DFT results

We ran PBEsol ΔSCF on r2SCAN+rVV10 geometries on a surface Hf atom (bonded to 6 O, and to Cl of the adsorbate; 1.5 Å below the adsorbate-free surface's top heavy atom) beside intact adsorbed SiH3Cl on hydroxylated m-HfO₂(1̄11) slab with 2.3 singly coordinated and 2.3 bridge-bonded OH groups per nm² of surface (coverage 0.76 per nm²) (remark: its lab check passed, but had no case like this; partly dissociated, with a bond stretched by over 18%; at best metastable, as a reacted form is lower; less sure for a transition metal in a compound) and found that its Hf 4f7/2 core-level shift with respect to the substrate line is 0.20 eV.